| compound | symmetry | theory | result |
|---|---|---|---|
| NaAcMo2O8 | I-4, #82 | DFT-r2SCAN | average atomic basin volume of sodium from Bader analysis 9.1 Å3; average atomic basin volume of actinium from Bader analysis 20.8 Å3; average atomic basin volume of molybdenum from Bader analysis 10.0 Å3; average atomic basin volume of oxygen from Bader analysis 15.6 Å3 |
| LaRhBi2 | P4/nmm, #129 | r2SCAN+rVV10 | average atomic basin volume of lanthanum from Bader analysis 22.7 Å3; average atomic basin volume of rhodium from Bader analysis 20.4 Å3; average atomic basin volume of bismuth from Bader analysis 31.4 Å3 |
| NaZn2GaBr6 | C2/c | r2SCAN+rVV10 | average atomic basin volume of sodium from Bader analysis 9.8 Å3; average atomic basin volume of zinc from Bader analysis 14.0 Å3; average atomic basin volume of gallium from Bader analysis 23.3 Å3; average atomic basin volume of bromine from Bader analysis 39.5 Å3 |
| NbRuPt | Cmcm, #63 | DFT-r2SCAN | average atomic basin volume of niobium from Bader analysis 12.6 Å3; average atomic basin volume of ruthenium from Bader analysis 15.2 Å3; average atomic basin volume of platinum from Bader analysis 18.7 Å3 |
| Sc2Zn3Al3 | Amm2, #38 | DFT-r2SCAN | average atomic basin volume of scandium from Bader analysis 11.6 Å3; average atomic basin volume of zinc from Bader analysis 18.6 Å3; average atomic basin volume of aluminum from Bader analysis 17.9 Å3 |
| Ti2RhIrAs2 | Pm, #6 | DFT-r2SCAN | average atomic basin volume of titanium from Bader analysis 10.3 Å3; average atomic basin volume of rhodium from Bader analysis 19.5 Å3; average atomic basin volume of iridium from Bader analysis 22.0 Å3; average atomic basin volume of arsenic from Bader analysis 19.8 Å3 |
| Rb2FeCl4 | I4/mmm | r2SCAN+U+rVV10 | average atomic basin volume of rubidium from Bader analysis 27.8 Å3; average atomic basin volume of iron from Bader analysis 10.8 Å3; average atomic basin volume of chlorine from Bader analysis 31.4 Å3 |
| Na2MgSi5O12 pyroxene | - | DFT-r2SCAN | average atomic basin volume of sodium from Bader analysis 7.7 Å3; average atomic basin volume of magnesium from Bader analysis 4.7 Å3; average atomic basin volume of silicon from Bader analysis 2.7 Å3; average atomic basin volume of oxygen from Bader analysis 14.1 Å3 |
| HfCo3Al2 | P-3m1, #164 | DFT-r2SCAN | average atomic basin volume of hafnium from Bader analysis 12.4 Å3; average atomic basin volume of cobalt from Bader analysis 17.2 Å3; average atomic basin volume of aluminum from Bader analysis 6.8 Å3 |
| Bi3Sb2 | Cm, #8 | r2SCAN+rVV10 | average atomic basin volume of bismuth from Bader analysis 33.2 Å3; average atomic basin volume of antimony from Bader analysis 34.4 Å3 |
| Ca3AsCl3 | Pm-3m, #221 | r2SCAN+rVV10 | average atomic basin volume of calcium from Bader analysis 13.8 Å3; average atomic basin volume of arsenic from Bader analysis 40.8 Å3; average atomic basin volume of chlorine from Bader analysis 34.3 Å3 |
| C24H32I6N4Pb | P-1, #2 | r2SCAN+rVV10 | average atomic basin volume of nitrogen from Bader analysis 11.5 Å3; average atomic basin volume of hydrogen from Bader analysis 5.3 Å3; average atomic basin volume of lead from Bader analysis 26.2 Å3; average atomic basin volume of carbon from Bader analysis 10.8 Å3; average atomic basin volume of iodine from Bader analysis 50.0 Å3 |
| Li4Np3VSe8 | R-3m, #166 | DFT-r2SCAN | average atomic basin volume of lithium from Bader analysis 4.1 Å3; average atomic basin volume of neptunium from Bader analysis 20.9 Å3; average atomic basin volume of vanadium from Bader analysis 13.0 Å3; average atomic basin volume of selenium from Bader analysis 34.5 Å3 |
| InPO3 | P-42_1c, #114 | r2SCAN+rVV10 | average atomic basin volume of indium from Bader analysis 27.8 Å3; average atomic basin volume of phosphorus from Bader analysis 2.9 Å3; average atomic basin volume of oxygen from Bader analysis 15.8 Å3 |
| AuHf4N2S | P-6m2, #187 | DFT-r2SCAN | average atomic basin volume of gold from Bader analysis 25.7 Å3; average atomic basin volume of hafnium from Bader analysis 12.7 Å3; average atomic basin volume of nitrogen from Bader analysis 12.2 Å3; average atomic basin volume of sulfur from Bader analysis 19.7 Å3 |
| TlCoF5 | C2/c, #15 | r2SCAN+U | average atomic basin volume of thallium from Bader analysis 14.7 Å3; average atomic basin volume of cobalt from Bader analysis 9.2 Å3; average atomic basin volume of fluorine from Bader analysis 15.2 Å3 |
| Ir2ZnIn4 | R-3m, #166 | DFT-r2SCAN | average atomic basin volume of iridium from Bader analysis 25.2 Å3; average atomic basin volume of zinc from Bader analysis 18.7 Å3; average atomic basin volume of indium from Bader analysis 20.7 Å3 |
| C13H6HgN4OS2 | C2/c, #15 | r2SCAN+rVV10 | average atomic basin volume of mercury from Bader analysis 25.1 Å3; average atomic basin volume of carbon from Bader analysis 10.0 Å3; average atomic basin volume of oxygen from Bader analysis 19.2 Å3; average atomic basin volume of nitrogen from Bader analysis 18.2 Å3; average atomic basin volume of hydrogen from Bader analysis 6.0 Å3; average atomic basin volume of sulfur from Bader analysis 26.3 Å3 |
| ZrNi6Zn6 | Immm, #71 | DFT-r2SCAN | average atomic basin volume of zirconium from Bader analysis 14.3 Å3; average atomic basin volume of nickel from Bader analysis 12.5 Å3; average atomic basin volume of zinc from Bader analysis 12.8 Å3 |
| TiAsTe | Immm, #71 | DFT-r2SCAN | average atomic basin volume of titanium from Bader analysis 10.5 Å3; average atomic basin volume of arsenic from Bader analysis 22.5 Å3; average atomic basin volume of tellurium from Bader analysis 27.9 Å3 |
| Sc3Zr3FeTe2 | P-62m, #189 | DFT-r2SCAN | average atomic basin volume of scandium from Bader analysis 13.4 Å3; average atomic basin volume of zirconium from Bader analysis 20.6 Å3; average atomic basin volume of iron from Bader analysis 25.5 Å3; average atomic basin volume of tellurium from Bader analysis 34.3 Å3 |
| Ag6SnBi | Pmm2, #25 | DFT-r2SCAN | average atomic basin volume of silver from Bader analysis 18.6 Å3; average atomic basin volume of tin from Bader analysis 21.6 Å3; average atomic basin volume of bismuth from Bader analysis 24.7 Å3 |
| Ba2CeThS6 | P21/c | r2SCAN+rVV10 | average atomic basin volume of barium from Bader analysis 27.6 Å3; average atomic basin volume of cerium from Bader analysis 18.2 Å3; average atomic basin volume of thorium from Bader analysis 20.6 Å3; average atomic basin volume of sulfur from Bader analysis 32.5 Å3 |
| PuCm2O6 | P-3m1, #164 | r2SCAN+U | average atomic basin volume of plutonium from Bader analysis 14.2 Å3; average QTAIM atomic volume of Cm 15.6 Å3; average atomic basin volume of oxygen from Bader analysis 12.3 Å3 |
| ZnAl2Se3S | P1, #1 | DFT-r2SCAN | average atomic basin volume of zinc from Bader analysis 14.3 Å3; average atomic basin volume of aluminum from Bader analysis 6.0 Å3; average atomic basin volume of selenium from Bader analysis 35.1 Å3; average atomic basin volume of sulfur from Bader analysis 31.9 Å3 |
| C14H20MnN2O10 | P-1 | r2SCAN+rVV10 | average atomic basin volume of nitrogen from Bader analysis 11.0 Å3; average atomic basin volume of hydrogen from Bader analysis 3.9 Å3; average atomic basin volume of manganese from Bader analysis 10.0 Å3; average atomic basin volume of carbon from Bader analysis 8.9 Å3; average atomic basin volume of oxygen from Bader analysis 16.5 Å3 |
| Pd6Ag5Au | Cmmm, #65 | DFT-r2SCAN | average atomic basin volume of palladium from Bader analysis 16.2 Å3; average atomic basin volume of silver from Bader analysis 15.4 Å3; average atomic basin volume of gold from Bader analysis 17.9 Å3 |
| Zr3Rh4P4 | Immm, #71 | DFT-r2SCAN | average atomic basin volume of zirconium from Bader analysis 13.2 Å3; average atomic basin volume of rhodium from Bader analysis 15.7 Å3; average atomic basin volume of phosphorus from Bader analysis 16.1 Å3 |
| Hf2Cu2Be15 | R-3m, #166 | DFT-r2SCAN | average atomic basin volume of hafnium from Bader analysis 14.1 Å3; average atomic basin volume of copper from Bader analysis 18.3 Å3; average atomic basin volume of beryllium from Bader analysis 6.2 Å3 |
| Hf3VFe4 | P4/mmm | DFT-r2SCAN | average atomic basin volume of hafnium from Bader analysis 14.0 Å3; average atomic basin volume of vanadium from Bader analysis 11.5 Å3; average atomic basin volume of iron from Bader analysis 16.7 Å3 |
| C6H9ClN2 | P-1, #2 | r2SCAN+rVV10 | average atomic basin volume of carbon from Bader analysis 9.4 Å3; average atomic basin volume of hydrogen from Bader analysis 6.3 Å3; average atomic basin volume of nitrogen from Bader analysis 11.7 Å3; average atomic basin volume of chlorine from Bader analysis 30.7 Å3 |
| Sr2InSn6 | Immm, #71 | DFT-r2SCAN | average atomic basin volume of strontium from Bader analysis 20.4 Å3; average atomic basin volume of indium from Bader analysis 31.4 Å3; average atomic basin volume of tin from Bader analysis 35.2 Å3 |